Calculations on a Ga atom (bonded to 4 O; 2.73 Å from the defect) at interstitial H (charge -1; as H on metal; nearest metals Ga at 1.6 Å, In at 2.7 Å, Ga at 2.7 Å, Ga at 2.9 Å and Zn at 2.9 Å) in amorphous InGaZnO4 of low density (5.24 g/cm³) with r²SCAN (remark: such values missed their lab check; a learned potential made the glass; usually not the lowest form at this charge) yield a quadrupole coupling C_Q of ⁷¹Ga of 21.3 MHz and a field-gradient asymmetry η of 0.47.